Simulation summary

Crystal	Case	Method	Remark	Adsorbate-induced vacuum level shift relative to the adsorbate-free surface [eV]
dehydrated amorphous SiO₂ surface exposing strained silicon atoms and bearing 1.4 free OH groups per square nanometer	reacted AlCl3 (split into AlCl2 (on O) and Cl (on Si)), coverage 0.69 × 10¹⁴ cm⁻²	r2SCAN on r2SCAN+rVV10 geometries	one small patch, and a learned potential made the glass; the surface is metastable, as it has a lower form; other products may be lower	0.28
amorphous Al2O3 with 7.2 OH per nm²	intact adsorbed MoF6, coverage 0.90 per nm²	r2SCAN on r2SCAN+rVV10 geometries	one small patch, and a learned potential made the glass; the surface is metastable, as it has a lower form; includes a rearrangement of the slab; at best metastable, as a reacted form is lower; a bond of the surface opens	0.63
Si(100)-(2×1), with one H on each dimer atom	reacted CH2 (turned into CH3 (with H from the slab, on Si)), coverage 0.85 per nm²	r2SCAN on r2SCAN+rVV10 geometries	other products may be lower	-0.16
hydroxylated monoclinic HfO2(-111), with 2.3 terminal OH and 2.3 bridging OH per nm²	intact adsorbed Si(OEt)4, coverage 0.76 per nm²	r2SCAN on r2SCAN+rVV10 geometries	-	-0.60